Simulation summary

monoclinic Pt3Si, Au dopant on a Pt site (Au_{Pt}) (site 1 of 3), 1 in 24 / GGA-PBEsol / density of states within about 0.4 eV of the Fermi energy: 0.309 states/eV per atom
TiNbV [P4/nmm, No. 129], (110) facet, 4.5 Å film / LDA / density of states within about 0.2 eV of the Fermi energy: 1.536 states/eV per atom